According to harmonic transition-state theory on r2SCAN+rVV10//rev-vdW-DF2, hfac* + N2H4* → Hhfac* + NH2NH* on Ru(0001) (Hhfac: hexafluoroacetylacetone (enol), hfac: hexafluoroacetylacetonate) (remark: the same calculation in rev-vdW-DF2 missed its lab check on barriers; a lower minimum lies just before the saddle) has a log10 k_fwd (s⁻¹ per site, unit coverages) at 200 °C of 9.2, a log10 k_fwd (s⁻¹ per site, unit coverages) at 300 °C of 9.7 and a log10 k_fwd (s⁻¹ per site, unit coverages) at 400 °C of 10.1.
According to RPBE on r2SCAN+rVV10 geometries, a tetragonal PbTiO3(001) film (space group P4mm) between two short-circuited SrO-terminated SrRuO3(001) electrodes (tFE = 17 cation layers, TiO2-terminated, cubic perovskite SrRuO3 strained to the FE lattice, sharp interfaces, single domain) (remark: the same calculation in r2SCAN+rVV10 missed its lab check; sensitive to spin; carriers spilled into the film in r2SCAN+rVV10, so barriers and fields reflect a pinned band edge, not the interface; includes any change in the interface's bonding) has an electron barrier with polarization pointing away from the electrode minus that with it pointing toward the electrode of 1.31 eV.
According to DFT (r2SCAN), the Σ35 (513)[11-2] symmetric tilt grain boundary in fcc Al has a minimum Al-Al internuclear distance of 2.63 Å.
According to r2SCAN-D4/SMD//B3LYP-D4, HCl attack on a GeCl(OH)2-OGeH3 cluster representing GeO2 with Ge–O bond rupture in aqueous medium (extra explicit H2O: 3, etchant: 1 mol/L, preassociated, mechanism: associative) (remark: this method missed its lab check; in ωB97M-V/SMD it lies below a neighboring minimum, so is no barrier from that side) has a Gibbs energy ΔG of transition state 2 (transfer of hydrogen) relative to the infinitely separated reactants at 25 °C of 17.8 kJ mol⁻¹.
At the transition-state theory on optB88-vdW//r2SCAN+rVV10 level, HfCl4 adsorbed on a full inhibitor layer of butanethiol (bound by BuSH + OH* → C4H9S* + H2O; 3.3 per nm²), less one molecule per cell, on a-HfO2 slab with 6.7 surface OH per nm² (slab cell with a surface area of 1.19 nm²) (remark: not checked against measurements; one patch of a glass that a learned potential made; with estimated vibrations) shows an activation energy of non-dissociative desorption at 250 °C (Arrhenius) of 1.70 eV, a log10[k_des,mol (s⁻¹)] at 150 °C of -3.2, a log10[k_des,mol (s⁻¹)] at 250 °C of 0.7 and a log10[k_des,mol (s⁻¹)] at 350 °C of 3.3.
At the optB88-vdW//r2SCAN+rVV10 level, the reaction O-H* + Hf(NMe2)4 → O-Hf(NMe2)3* + HNMe2 (Hf(NMe2)4 = tetrakis(dimethylamido)hafnium) at a full inhibitor layer of trimethoxy(propyl)silane (bound by Si(nPr)(OMe)3 + H* → SiC5H13O2* + CH4O; 2.8 per nm²) on a-SiO2 slab with 4.1 surface OH per nm² (slab cell with a surface area of 1.45 nm²) (remark: not checked against measurements; one patch of a glass that a learned potential made; the slab has a lower form) shows a reaction energy including product desorption, relative to the separated reactants of 0.38 eV.
According to PBE0-D3(BJ) on r2SCAN+rVV10 geometries, the reaction Si-N + HF → Si-F + H-N of one molecule with one Si-N bond in Hf2Si2O5N2 in the amorphous state (for a single 1.69 Å bond selected for its low transition-state energy, attacked Si coordinated by 3 O and 1 N, leaving N by 1 Si and 3 Hf at 95°, 97° and 138° to that bond) (remark: a learned potential made the glass; the molecule falls apart with no barrier; the attacked bond doesn't fully break) has a calculated Γ-point band gap of the product supercell of 5.00 eV.
At the DFT (r2SCAN) level, heavily phosphorus-doped SiGe (F-43m, 1.5×10²¹ dopant atoms/cm³ on 6.25% of the silicon sites) (neutral dopants arranged periodically in an ordered alloy, cell fixed to the undoped r2SCAN cell) (remark: not checked against measurements; rough, as the carriers share unlike valleys) shows a mean stress-free linear lattice strain of -0.115 %, a dopant lattice expansion coefficient β = (Δa/a)/N of -0.79 Å³ and a calculated bandgap variation arising from impurity-induced lattice strain alone of -0.005 eV.